According to DFT (r2SCAN), Y6CrGe (Pmc21) has an E_f of -0.22 eV atom⁻¹.

At the DFT (r2SCAN) level, Sc2Au4ZnAl (P-3m1, no. 164) shows an E_f of -0.71 eV atom⁻¹.